HSE06 run on stack of Al2O3 on As-terminated In0.5Ga0.5As(001), interface 1, the upper As-terminated (001) face of In0.5Ga0.5As against Al2O3 (remark: one small model of the interface; the alloy is an ordered stand-in; this method missed its lab check) finished: VBM difference, In0.5Ga0.5As minus amorphous Al2O3 = 4.07 eV, conduction band offset, EC(a-Al2O3) − EC(In0.5Ga0.5As) = 0.85 eV
HSE06 run on ZrO2/SiO2/Si(001) stack, interface 1, the upper (001) face of Si against SiO2 (remark: one small model of the interface; this method missed its lab check) finished: VBO, Si relative to a-SiO2, Ev(Si) − Ev(a-SiO2) = 3.96 eV, conduction band offset (CBO) of amorphous SiO2 relative to Si, positive if the amorphous SiO2 CBM is higher = 2.38 eV
rev-vdW-DF2 run on van der Waals heterostructure of monolayer HfSe2 on polar monolayer Ga2Se3 (α-In2Se3 structure), 1×1 on 1×1 unit cells, mismatch taken up by the polar layer, its dipole directed away from HfSe2, which is on the side with sixfold coordination (remark: not checked against measurements) finished: valence band offset (HfSe2 VBM minus polar-layer VBM) = 0.313 eV, E_VBM(HfSe2) − E_vac(below the polar layer) = -4.568 eV, CBM offset ΔE_CBM of HfSe2 referenced to the polar layer = -0.320 eV, HfSe2 conduction band edge position versus the vacuum level outside the polar layer's bottom surface = -4.126 eV